33R-SiC (R3m): calculated and measured properties

### Lattice constant c
| source | value | notes |
|---|---|---|
| r2SCAN | 83.07 Å | calculated |
| PBEsol | 83.09 Å | calculated |
| LDA | 82.77 Å | calculated |
| PBE | 83.53 Å | calculated |
| lab | 82.94 Å | 33R |

### Lattice constant a
| source | value | notes |
|---|---|---|
| r2SCAN | 3.078 Å | calculated |
| PBEsol | 3.079 Å | calculated |
| PBE | 3.095 Å | calculated |
| LDA | 3.067 Å | calculated |
| lab | 3.08 Å | 33R |

### Band gap
| source | value | notes |
|---|---|---|
| PBEsol | 1.87 eV | calculated |
| mBJ | 2.93 eV | calculated |
| DD-r²SCANH | 3.18 eV | calculated |
| PBE | 1.99 eV | calculated |
| r2SCAN | 2.35 eV | calculated |
| r²SCAN+rVV10 | 2.33 eV | calculated |
| LDA | 1.93 eV | calculated |
| SCAN | 2.35 eV | calculated |
| LAK | 2.80 eV | calculated |
| PBEsol+D3 | 1.87 eV | calculated |
| HSE06 | 2.91 eV | calculated |
| AM05 | 1.88 eV | calculated |
| v2-sregTM | 2.06 eV | calculated |
| SG4 | 1.79 eV | calculated |
| lab | 3.0 eV | 33R, 4.2 K |
| lab | 3.0 eV | 33R, 4.2 K, exciton energy gap |
| lab | 3.0 eV | 33R, indirect, exciton energy gap, free-exciton binding energy not added, low temperature, optical absorption and luminescence |